With DFT-HSE06, we obtain for CsCd4As3 (space group P4/mmm) a formation energy of -0.32 eV/atom.

Calculations on UWO5 (space group P2221) with DFT-r2SCAN yield a formation energy of -2.90 eV/atom.

Calculations on the (1 0 0) surface of CaGe4O9 (space group C2) with DFT-r2SCAN yield a γ_surf of 1.16 J/m².

Calculations on CaCu2O4 (space group I4_1/a) (wavelength: 670, thickness: 2500, diameter: 30, bias: 5, gap: HSE06, bands: semilocal) with AMSET (on r²SCAN's bands) yield an electron mobility in the photodiode of 18.1 cm² V⁻¹ s⁻¹ and a hole mobility in the photodiode of 4.8 cm² V⁻¹ s⁻¹.

With DFT-r2SCAN, we obtain for the (1 0 1) surface of Ta3O8 (space group Pmma) a γ_surf of 0.75 J/m².

With DFT-r2SCAN, we obtain for Rh3Bi2S2 (space group I2_13) a calculated density of 9.32 g cm⁻³, an E_compound − E_competing phases of 25 meV/atom, an atomization energy per atom of 4.24 eV/atom and a DOS at E_F of 0.57 per eV per atom.

Calculations on Ag2FeI4 (space group I-42m) with r²SCANh yield a maximum local magnetic moment of 3.55 μB, a saturation magnetic polarisation J_s of 0.00 T and a ferromagnetic stabilization energy relative to the lowest competing magnetic order of -2 meV per magnetic atom.

With DFT-r2SCAN, we obtain for Ag6Au3In (space group P2_1/m) a shear modulus of 24 GPa and a modulus of elasticity in tension of 66 GPa.

Calculations on ordered CuIn0.5Al0.5Se1.5S0.5 (space group P1) with DFT-r2SCAN yield an atomic volume of 22.1 Å3/atom.

With DFT-r2SCAN, we obtain for the (0 0 1) surface of T2-Nb5SiB2 a work function of 4.49 eV.

Calculations on quartz-type BPO4 (space group P3_121) with DFT-r2SCAN yield a r2SCAN phonon thermal conductivity in the a direction at 300 K from Boltzmann transport theory of 9.96 W/mK, a b-axis κ_l at T = 300 K obtained by solving the BTE with the r²SCAN functional of 9.96 W/mK, a κ_L along c at 300 K (r2SCAN-BTE) of 21.67 W/mK, a phonon mean free path at 50% cumulative lattice thermal conductivity at 300 K (BTE, r2SCAN) of 31.7 nm, an isotope-pure κ_ph at T = 300 K, averaged over directions (BTE, r2SCAN) of 13.92 W/mK and a 4-phonon to total scattering rate ratio for heat-carrying modes (phonon BTE, r2SCAN, 300 K) of 15.4 %.

With Boltzmann equation in r²SCAN, we obtain for Cu3Te2S (space group Cmcm) a relative coherence contribution to the lattice thermal conductivity at 300 K (BTE, r2SCAN) of 4.42 % and a mean ratio of phonon line width to phonon frequency at 300 K (DFT-BTE, r2SCAN) of 4.38 %.

Calculations on In2F3 (space group C2/m) with DFT-r2SCAN yield a shear modulus of 18 GPa and a modulus of elasticity in tension of 46 GPa.

Calculations on Rb2AgLuF6 (space group I4/m) with DFT-HSE06 yield an ε(0) of 11.3.

Calculations on the (111) surface of LaPd2Al2 (space group P4/nmm) with DFT-r2SCAN yield a γ_surf of 1.30 J/m².

Calculations on the (1 0 0) surface of TiW4 (space group C2/m) with DFT-r2SCAN yield a γ_surf of 3.24 J/m².

Calculations on ScTa4C4 (space group I4/m) with DFT-PBEsol yield a minimum eigenvalue of the electron-phonon resistivity tensor ρ_e-ph at 300 K of 7.74 μΩ-cm, a ratio of the resistivity along the least conductive direction to that along the most conductive of 2.32, a Ziman resistivity ρ_e-ph at T = 77 K of 1.37 μΩ-cm, a phonon-limited (1/ρ)(dρ/dT) at T = 300 K of 0.442 % per K, an electron momentum relaxation time at 300 K (Drude model) of 24.5 fs and a ħω_p (PBEsol) of 4.00 eV.

Calculations on Ca3RhGa3 (space group C2/m) with DFT-r2SCAN yield a defect-free London length λ_L calculated with r2SCAN, including the spin-orbit correction if any of 84 nm, a ξ_clean (r²SCAN, incl. spin-orbit coupling correction, if any) of 538 nm, a twice the first moment of the Eliashberg function α²F(ω) of 100 meV² and a logarithmic average phonon frequency ω_log in r2SCAN, including any spin-orbit correction of 11.7 meV.

Calculations on Ba2CoO4 (space group Pnma) with DFT-r2SCAN yield a formation energy of -2.29 eV/atom.

Calculations on the (0 1 0) surface of CaCd3O4 (space group Cmmm) with DFT-r2SCAN yield a γ_surf of 0.78 J/m².

Calculations on Sc2CoIn (space group P4/mmm) with DFT-r2SCAN yield a K_0 of 85 GPa.

Calculations on Ba3FeTa2O9 (space group P-3m1) with DFT-HSE06 yield a theoretical minimum direct band gap of 2.51 eV and a theoretical E_gap with SO coupling of 2.23 eV.

With DFT-r2SCAN, we obtain for SmTh3N4 (space group Pm-3m) a K_0 of 181 GPa.

Calculations on La2NiO4 (space group Cmce) with r²SCAN+U yield a magnetic moment per atom of 0.00 Bohr magnetons per atom.

With DFT-r2SCAN, we obtain for the (0 2 1) surface of BaMg11Au (space group C2/m) a γ_surf of 0.75 J/m².

Calculations on the (1 0 2) surface of AgZn2GaSe4 (space group I-42m) with DFT-r2SCAN yield a γ_surf of 0.39 J/m².

With DFT-r2SCAN, we obtain for BaGa2SiSe6 (space group P1) a K_0 of 30 GPa.

With r²SCAN+rVV10, we obtain for Ba3SrCa2W2O12 (space group Pm) an atomic volume of 14.5 Å3/atom.

Calculations on CaBi2Te4 (space group R-3m) with r²SCAN+rVV10 yield a formation energy of -0.72 eV/atom.

Calculations on Sr5P8 (space group C2/m) with DFT-HSE06 yield a theoretical minimum direct band gap of 1.91 eV.

With DD-r²SCANH, we obtain for β-Li2SO4 (space group P21/c) a theoretical E_gap of 11.24 eV.

Calculations on the (20-21) surface of HfMnGe (space group P-62m) with DFT-r2SCAN yield a work function of 4.06 eV.